OH-terminated amorphous HfO₂ (6.7 OH nm⁻²), reaction [C2H5S2]* + HfCl4 → Cl* + [C2H5S2]HfCl3 at a full inhibitor layer of 1,2-ethanedithiol (bound by ethanedithiol + OH* → C2H5S2* + H2O; 3.3 per nm²), A = 1.19 nm², P = 10 Pa by transition-state theory on r2SCAN+rVV10 (remark: not checked against measurements; an unconfirmed saddle; one patch of a glass that a learned potential made; with estimated vibrations) -> Arrhenius activation energy of the reaction from the adsorbed state (250 °C) 0.58 eV, log10 of the prefactor of the reaction from the adsorbed state in s⁻¹ (250 °C) 13.1, log10 of the rate constant of the reaction from the adsorbed state in s⁻¹ (250 °C) 7.5, log10 of the reverse rate constant in s⁻¹ (250 °C) 6.8, log10 of the reaction probability per collision (250 °C) -0.2
bare W(110), reaction WOCl4 → WOCl3* + Cl* at a full inhibitor layer of butanethiol (bound by BuSH → C4H9S* + ½ H2; 6.1 per nm²), 1.48 nm² cell, gas at 10 Pa by transition-state theory on rev-vdW-DF2//r2SCAN+rVV10 (remark: not checked against measurements; from a constrained structure, not a true saddle; the inhibitors move aside, over an unknown barrier; the top may be a constrained point on the way into the layer; the top of the way in, as none of the reaction's own was located; with estimated vibrations) -> log10 of the reverse rate constant in s⁻¹ (400 °C) -7.1, log10 of the reaction probability per collision (400 °C) -26.1
clean (100) surface of TiN, reaction MoCl5 → MoCl5* (between the inhibitors) at a full inhibitor layer of benzenethiol (bound by PhSH → C6H5S* + ½ H2; 2.8 per nm²), A = 1.78 nm², P = 10 Pa by transition-state theory on r2SCAN+rVV10 (remark: not checked against measurements; a lower path may exist; from a constrained structure, not a true saddle; the inhibitors move aside, over an unknown barrier; the top may be a constrained point on the way into the layer; with estimated vibrations) -> log10 of the prefactor of the reaction from the adsorbed state in s⁻¹ (400 °C) 14.6, log10 of the rate constant of the reaction from the adsorbed state in s⁻¹ (400 °C) -3.6
OH-terminated amorphous SiO₂ (4.1 OH nm⁻²), reaction O-H* + Ni(dmap)2 → O-Ni(dmap)* + Hdmap (Ni(dmap)2 = bis(1-dimethylamino-2-propoxo)nickel) at a full inhibitor layer of (dimethylamino)trimethylsilane (bound by SiMe3(NMe2) + H* → SiC3H9* + C2H7N; 2.8 per nm²), A = 1.45 nm², P = 10 Pa by transition-state theory on optB88-vdW//r2SCAN+rVV10 (remark: not checked against measurements; crowded by its periodic images; from a constrained structure, not a true saddle; its electronic state is in doubt; one patch of a glass that a learned potential made; the slab has a lower form; with estimated vibrations) -> log10 of the rate constant of the reaction from the adsorbed state in s⁻¹ (250 °C) -21.9
clean (111) surface of copper, reaction Si(NCO)4 → Si(NCO)3* + NCO* at a full inhibitor layer of aniline (bound by aniline → C6H6N* + ½ H2; 5.4 per nm²), A = 1.48 nm², P = 10 Pa by transition-state theory on r2SCAN+rVV10 (remark: not checked against measurements; a surface atom is drawn up, over an unknown barrier; from a constrained structure, not a true saddle; its electronic state is in doubt; with estimated vibrations) -> log10 of the prefactor of the reaction from the adsorbed state in s⁻¹ (250 °C) 11.8, log10 of the rate constant of the reaction from the adsorbed state in s⁻¹ (250 °C) -21.3
clean (0001) surface of ruthenium, reaction Ru(acac)2(CO)2 → Ru(acac)2(CO)* + CO* (Ru(acac)2(CO)2 = bis(acetylacetonato)dicarbonylruthenium) at a full inhibitor layer of butanethiol (bound by BuSH → C4H9S* + ½ H2; 5.7 per nm²), less one molecule per cell,, A = 1.57 nm², P = 10 Pa by transition-state theory on r2SCAN+rVV10 (remark: not checked against measurements; a higher saddle may lie on the way; from a constrained structure, not a true saddle; the inhibitors move aside, over an unknown barrier; with estimated vibrations) -> Arrhenius activation energy of the reaction from the adsorbed state (250 °C) 2.40 eV, log10 of the prefactor of the reaction from the adsorbed state in s⁻¹ (250 °C) 11.4, log10 of the rate constant of the reaction from the adsorbed state in s⁻¹ (250 °C) -11.8, log10 of the forward rate per site in s⁻¹, ignoring the reverse reaction (250 °C) -20.1